We ran DFT (r2SCAN) on the (0001) surface of LiNbO2 (P63/mmc) and found that its ionization potential is 1.29 eV.
When the (1 0 0) facet of CuHgIO₆ (C2/m) is calculated with r2SCAN+rVV10, the ionization potential is 7.83 eV.
We ran r2SCAN+rVV10 on the (2 0 1̄) facet of strontium metavanadate (SrV₂O₆) (C2/m) and found that its ionization potential is 8.46 eV.
When the (0001) facet of titanium nitride fluoride (TiNF) (R3̄m) is calculated with r2SCAN+D4, the ionization potential is 9.27 eV.